amorphous Si14Ge5Te45S36 by r²SCAN with HSE06's shift (remark: a learned potential made the glass; this method failed a lab check: Tauc gap, between like materials) => computed Tauc gap 1.00 eV
amorphous Ga32Si28W20Zn20 oxide by r²SCAN with HSE06's shift (remark: a learned potential made the glass) => computed Tauc gap 4.38 eV, refractive index at 633 nm 1.768
non-crystalline Ge20Si6Te74 by r²SCAN with HSE06's shift (remark: a learned potential made the glass; this method failed a lab check: Tauc gap, between like materials) => computed Tauc gap 0.671 eV
non-crystalline Sb39Ga21Te40 by r²SCAN with HSE06's shift (remark: a learned potential made the glass; this method failed a lab check: Tauc gap, between like materials) => computed Tauc gap 0.583 eV
amorphous Ge21Sb15Se35Te29 by r²SCAN with HSE06's shift (remark: a learned potential made the glass; this method failed a lab check: Tauc gap, between like materials) => computed Tauc gap 1.01 eV
non-crystalline Si0.63Al0.37O1.004N0.541 by r²SCAN with HSE06's shift (remark: a learned potential made the glass) => computed Tauc gap 5.41 eV, refractive index at 633 nm 1.732
amorphous Sb35As10Ge10Se45 by r²SCAN with HSE06's shift (remark: a learned potential made the glass; this method failed a lab check: Tauc gap, between like materials) => computed Tauc gap 0.973 eV
non-crystalline 51La2O3-49Nb2O5 (mol%) by r²SCAN with HSE06's shift (remark: a learned potential made the glass) => computed Tauc gap 4.62 eV, refractive index at 633 nm 2.106
non-crystalline Si0.59Mg0.35Y0.06O0.986N0.423 by r²SCAN with HSE06's shift (remark: a learned potential made the glass) => computed Tauc gap 5.01 eV, refractive index at 633 nm 1.758
non-crystalline Sb49Se51 by r²SCAN with HSE06's shift (remark: a learned potential made the glass; this method failed a lab check: Tauc gap, between like materials) => computed Tauc gap 0.923 eV
non-crystalline Ge11Si6Te65S18 by r²SCAN with HSE06's shift (remark: a learned potential made the glass; this method failed a lab check: Tauc gap, between like materials) => computed Tauc gap 0.683 eV
non-crystalline 60ZrO2-17.6Bi2O3-22.4TiO2 (mol%) by r²SCAN with HSE06's shift (remark: a learned potential made the glass) => computed Tauc gap 3.81 eV, refractive index at 633 nm 2.300
amorphous Hf54Nb36Y10 oxide by r²SCAN with HSE06's shift (remark: a learned potential made the glass) => computed Tauc gap 4.36 eV, refractive index at 633 nm 2.125
non-crystalline 49.5Ta2O5-16.2La2O3-14.4Nb2O5-19.8HfO2 (mol%) by r²SCAN with HSE06's shift (remark: a learned potential made the glass) => computed Tauc gap 4.58 eV, refractive index at 633 nm 2.100
non-crystalline 68.4SiO2-20.4Al2O3-11.2B2O3 (mol%) by r²SCAN with HSE06's shift (remark: a learned potential made the glass) => computed Tauc gap 6.73 eV, refractive index at 633 nm 1.507
non-crystalline 80.2SiO2-10.2K2O-9.6Na2O (mol%) by r²SCAN with HSE06's shift (remark: a learned potential made the glass) => computed Tauc gap 5.87 eV, refractive index at 633 nm 1.481
amorphous Zr83La17 oxide by r²SCAN with HSE06's shift (remark: a learned potential made the glass) => computed Tauc gap 5.17 eV, refractive index at 633 nm 2.169
non-crystalline 53.8La2O3-27.7TiO2-18.5ZrO2 (mol%) by r²SCAN with HSE06's shift (remark: a learned potential made the glass) => computed Tauc gap 4.63 eV, refractive index at 633 nm 2.115
non-crystalline 53ZrO2-24PbO-23TiO2 (mol%) by r²SCAN with HSE06's shift (remark: a learned potential made the glass) => computed Tauc gap 3.92 eV, refractive index at 633 nm 2.252
non-crystalline As40P15S45 by r²SCAN with HSE06's shift (remark: a learned potential made the glass; this method failed a lab check: Tauc gap, between like materials) => computed Tauc gap 1.65 eV
amorphous Sn52Si30W18 oxide by r²SCAN with HSE06's shift (remark: a learned potential made the glass) => computed Tauc gap 3.78 eV, refractive index at 633 nm 1.840
non-crystalline Ge11Se89 by r²SCAN with HSE06's shift (remark: a learned potential made the glass; this method failed a lab check: Tauc gap, between like materials) => computed Tauc gap 1.61 eV
non-crystalline 50ZnO-30GeO2-20WO3 (mol%) by r²SCAN with HSE06's shift (remark: a learned potential made the glass) => computed Tauc gap 4.14 eV, refractive index at 633 nm 1.898
amorphous Si15Ge12Te38Se35 by r²SCAN with HSE06's shift (remark: a learned potential made the glass; this method failed a lab check: Tauc gap, between like materials) => computed Tauc gap 1.09 eV
non-crystalline SiO0.545N0.97 by r²SCAN with HSE06's shift (remark: a learned potential made the glass) => computed Tauc gap 5.12 eV, refractive index at 633 nm 1.854
non-crystalline 43.9Al2O3-56.1HfO2 (mol%) by r²SCAN with HSE06's shift (remark: a learned potential made the glass) => computed Tauc gap 5.79 eV, refractive index at 633 nm 1.871
non-crystalline Ge37Si5Se58 by r²SCAN with HSE06's shift (remark: a learned potential made the glass; this method failed a lab check: Tauc gap, between like materials) => computed Tauc gap 1.29 eV
non-crystalline 66.7SiO2-29.3B2O3-4Al2O3 (mol%) by r²SCAN with HSE06's shift (remark: a learned potential made the glass) => computed Tauc gap 8.08 eV, refractive index at 633 nm 1.467
non-crystalline 72.6HfO2-27.4Lu2O3 (mol%) by r²SCAN with HSE06's shift (remark: a learned potential made the glass) => computed Tauc gap 5.41 eV, refractive index at 633 nm 2.046
non-crystalline 75.9SiO2-14.4CaO-7.2MgO-2.6Al2O3 (mol%) by r²SCAN with HSE06's shift (remark: a learned potential made the glass) => computed Tauc gap 6.65 eV, refractive index at 633 nm 1.546
non-crystalline As50Sb9Sn9Te32 by r²SCAN with HSE06's shift (remark: a learned potential made the glass; this method failed a lab check: Tauc gap, between like materials) => computed Tauc gap 0.371 eV
non-crystalline 50ZrO2-40PbO-10TiO2 (mol%) by r²SCAN with HSE06's shift (remark: a learned potential made the glass) => computed Tauc gap 3.32 eV, refractive index at 633 nm 2.344